| Formula | Case | Method | Remark | Result |
|---|---|---|---|---|
| amorphous indium gallium oxide with an atomic In:Ga ratio of 1:2 | O atom (neighbours Ga at 1.79 Å (which has 4 O), In at 2.06 Å (4 O), In at 2.19 Å (6 O); 2.96 Å from the defect) at an O vacancy (charge +1; the missing O was bonded to 1 In and 2 Ga; nearest metals Ga at 2.0 Å, In at 2.0 Å, Ga at 2.5 Å, Ga at 3.0 Å and Ga at 3.4 Å) | r2SCAN meta-GGA | not checked against measurements; a learned potential made the glass; this form is never the stable one in HSE06 | ¹⁷O a$_{iso}$ -62.6 MHz; ¹⁷O hyperfine tensor eigenvalue closest to zero -52.8 MHz; ¹⁷O hyperfine tensor eigenvalue of second-largest magnitude -53.3 MHz; oxygen-17 principal hyperfine parameter A of largest magnitude -81.6 MHz |
| the reaction Ir(acac)(CO)2* → Ir(acac)(CO)* + CO* on Ir(111) precovered with 23.0 B per nm² | 1.61 nm² cell, acac: acetylacetonate | r2SCAN+rVV10//rev-vdW-DF2 | the same calculation in rev-vdW-DF2 missed its lab check on clean surfaces' barriers; the layer has a lower arrangement that the search missed; the barrier may be far too high, as the path may not begin at the reactant's lowest pose; the surface itself rearranges; the search may have missed a lower arrangement of the layer | forward activation barrier from the adsorbed reactant 0.81 eV; transition-state level on the energy profile, with the gas-phase reactant as zero -2.02 eV |
| tetragonal Hf$_{0.5}$Zr$_{0.5}$O$_{2}$:Ga,P (P42/nmc, 9.38% Ga and 9.38% P relative to all cations) | unstressed, disorder represented by a single Hf$_{13}$Zr$_{13}$Ga$_{3}$P$_{3}$O$_{64}$ quasirandom cell | r2SCAN+rVV10 | this method missed its lab check; the tetragonal cell is distorted, and is tetragonal only on average | energy relative to the monoclinic phase -31.3 meV per formula unit |
| elemental silicon (Si) | $\mathrm{In_{Si}}$–$\mathrm{Se_{Si}}$, defect charge 0, electron spin 1/2, point symmetry close to C_3v | r2SCAN on HSE06 geometries | probably depends on the cell's size | combined contribution of all indium atoms to the net spin magnetisation 0.02 electrons; combined contribution of all selenium atoms to the net spin magnetisation 0.03 electrons; combined contribution of all silicon atoms to the net spin magnetisation 0.96 electrons |